First-principles data

Crystal & Symmetry & Theory & Result \\
\hline
C$_{32}$H$_{40}$N$_{2}$O$_{4}$ & P1 & r²SCAN+rVV10 & atomic volume 8.3 Å^3/atom \\
Ba3Au2As4 & C2/m & r²SCAN+rVV10 & ρλ product along the least favorable axis 948 ×10⁻¹⁶ Ω m² \\
AgHf4Te8 & F-43m & r²SCAN+rVV10 & calculated band gap including spin-orbit coupling 0.00 eV \\
Tl$_{2}$CaBr$_{8}$ & C2/m & r²SCAN+rVV10 & density-of-states mass of conduction electrons 0.43 m_0; 300 K effective density of conduction-band states N$_{C}$ 7.1e+18 cm⁻³; splitting between the lowest and second-lowest conduction bands 0.42 eV; m$_{h}$* 1.9 m_0; valence-band density-of-states effective mass 3.5 m_0; N$_{V}$ (300 K) 1.6e+20 cm⁻³ \\
Sr$_{3}$Ga$_{2}$Al$_{3}$ & P6$_{3}$/mmc & r²SCAN & ⟨q$_{Bader}$⟩(Sr) 1.26 e; ⟨q$_{Bader}$⟩(Ga) -1.79 e; ⟨q$_{Bader}$⟩(Al) -0.07 e \\
Ag$_{3}$SiCl$_{2}$F$_{6}$ & C2/m & r²SCAN & EFG V$_{zz}$ (Si) -1.18 ×10²¹ V/m²; EFG asymmetry (Si) 0.31; EFG V$_{zz}$ (Cl) 13.3 ×10²¹ V/m²; EFG asymmetry (Cl) 0.11; magnitude of C$_{Q}$(Cl) 26.3 MHz; Cl NQR frequency ν$_{NQR}$ (highest line) 13.2 MHz \\
Sc$_{3}$InS$_{6}$ & R3 & r²SCAN & mean atoms-in-molecules (AIM) basin volume for Sc 10.2 Å^3; mean atoms-in-molecules (AIM) basin volume for In 15.5 Å^3; mean atoms-in-molecules (AIM) basin volume for S 28.1 Å^3 \\
SrFe$_{3}$Si$_{2}$ & P6$_{3}$/mmc & r²SCAN & plasma energy 4.34 eV; √⟨v_F²⟩ 5.11 ×10⁵ m/s; interconnect figure of merit ρλ 14.9 ×10⁻¹⁶ Ω m²; ħω_p,min 1.15 eV; largest principal plasma frequency 5.25 eV; resistivity × MFP along the best axis 10.3 ×10⁻¹⁶ Ω m² \\